- tetragonal AgZnGa in I4mm, #107: PBEsol DOS within ~0.2 eV of E_F 0.206 states/eV per atom, mean carrier speed at the Fermi energy 13.08 10⁵ m/s
- Ti4CrAlC2 in P-6m2: HISS DOS within ~0.2 eV of E_F 0.352 states/eV per atom, spin polarisation of the electronic states near the Fermi level 30.09 %, largest atomic spin magnetic moment 3.526 μB
- orthorhombic WMo2Si6 in Fmmm, #69, (001) surface plane, 13.6 Å film: PBEsol DOS within ~0.2 eV of E_F 0.369 states/eV per atom
- cubic MgYAuAg in F-43m, #216: HSE06 DOS within ~0.2 eV of E_F 0.508 states/eV per atom, mean carrier speed at the Fermi energy 7.068 10⁵ m/s
- orthorhombic AuAl in Pnma, #62, (100) surface plane, 12.4 Å film: rVV10 (remark: doubtful) DOS within ~0.2 eV of E_F 0.384 states/eV per atom
- Sc3RhGaAl2Sn2 in Amm2, (010) surface, 12.0 Å film: SG4 DOS within ~0.2 eV of E_F 0.502 states/eV per atom
- tetragonal Ca2Ir2In in P4/mbm, #127: HSE12s DOS within ~0.2 eV of E_F 0.189 states/eV per atom
- YPdAuAg in I-4m2, (100) surface, 4.2 Å film: HSE06 (remark: doubtful) DOS within ~0.2 eV of E_F 0.371 states/eV per atom